Calculated properties

Crystal & Symmetry & System & Theory & Remark & CBM effective mass [m_e] \\
\hline
Li2HSeCl & Imma & - & PBE & - & 0.49 \\
ordered W0.25Mo0.75O3 & Pm & +1.5% biaxial strain in the (001) plane & rev-vdW-DF2 & - & 1.10 \\
In2SeS & P-6m2 & - & r²SCAN+rVV10 & - & 0.14 \\
cesium strontium chloride (CsSrCl3) & Cm & - & PBEsol & - & 0.41 \\
KNaH2Se2 & Pm & - & revPBE & - & 0.32 \\
Sc3Ga2AlN6 & Cm & - & r²SCAN+D3(BJ) & - & 0.35 \\
manganese gallate (MnGa2O4) & Fd-3m & - & PBEsol & - & 0.27 \\
Cd3Br4Cl2 & P-1 & -3.6% biaxial strain in the (100) plane & r²SCAN & - & 0.30 \\
aluminum chloride (AlCl3) & C2/m & -1.2% biaxial strain in the (001) plane & PBE+D3 & - & 1.21 \\
TiSO5 & Pnma & +1.6% biaxial strain in the (001) plane & r²SCAN & doubtful & 1.12 \\
Ba3ZrHf2O9 & P4/mmm & - & LDA & - & 0.49 \\
Al2SbAs & P-4m2 & - & r²SCAN & - & 0.18 \\
MgZn3Cd2O6 & Cm & -2% biaxial strain in the (100) plane & PBE & - & 0.13 \\
Si2C3 & I-4m2 & -1.2% uniaxial strain along [001] & LDA & - & 0.37 \\
Li2ScAsS4 & C2/m & - & MS2 & - & 1.02 \\
ZrSSe & - & nanosheet & rSCAN & - & 0.48 \\
HfSi2N4 & R3m & -1% biaxial strain in the (11-20) plane & PBEsol & - & 0.51 \\
ordered WSe1.75Te0.25 & Cm & -2.4% biaxial strain in the (100) plane & LDA & doubtful & 0.39 \\
Ba3HfSn2O9 & Pmmm & on the lattice of Ba3HfTi2O9 & r²SCAN & - & 0.30 \\
MgCdZn2O4 & P3m1 & +2.25% biaxial strain in the (0001) plane & PBE & doubtful: the gap is so narrow that the bands may be inverted & 0.14 \\
Li2NbBiO6 & R-3 & +3% uniaxial strain along [0001] & MS2 & - & 0.65 \\
ZrSiC2 & R3m & - & PBE & - & 0.50 \\
1T-SnSSe & - & +0.75% biaxial strain in the (0001) plane & LDA & - & 0.28 \\
GaAl2P3 & P3m1 & - & LDA & - & 0.33 \\